Simulation summary

Crystal & System & Functional & Remark & Result \\
\hline
N-decorated O vacancy near the interface of amorphous SiO$_2$ on amorphous InGaZnO$_4$ & within non-crystalline InGaZnO$_4$, 3.1 Å from interface no. 2 & TASK & one site in one model; the glass itself may hold the carrier; the passivant doesn't stay bonded at the defect; includes a wider rearrangement of the stack; an unsure charge correction; its depth differs with its charge; the same calculation in HSE06 missed its lab check & thermodynamic transition level ε(+5/0) relative to the valence band maximum of amorphous InGaZnO$_4$ 0.91 eV; thermodynamic transition level ε(+5/-1) relative to the valence band maximum of amorphous InGaZnO$_4$ 0.93 eV \\
carbon on the oxygen site with added hydrogen near the interface of a-Al$_2$O$_3$ on a-InGaZnO$_4$ & within non-crystalline InGaZnO$_4$, 0.1 Å from interface no. 2 & hybrid DFT (HSE06) & one site in one model; one charge is only metastable; the glass itself may hold the carrier; the passivant doesn't stay bonded at the defect; includes a wider rearrangement of the stack; an unsure charge correction; its depth differs with its charge; this method missed its lab check & thermodynamic transition level ε(+5/+4) relative to the valence band maximum of amorphous InGaZnO$_4$ 3.36 eV \\
near-interface Ga vacancy in an a-HfO$_2$/a-InGaZnO$_4$ stack & within non-crystalline InGaZnO$_4$, 1.0 Å from interface no. 1 & TASK & one site in one model; a metastable level in HSE06; the glass itself may hold the carrier; includes a wider rearrangement of the stack; an unsure charge correction; a broken-symmetry spin state; the same calculation in HSE06 missed its lab check & thermodynamic transition level ε(+4/+3) relative to the valence band maximum of amorphous InGaZnO$_4$ 0.46 eV; thermodynamic transition level ε(+2/+1) relative to the valence band maximum of amorphous InGaZnO$_4$ 0.38 eV; thermodynamic transition level ε(+1/0) relative to the valence band maximum of amorphous InGaZnO$_4$ 0.06 eV \\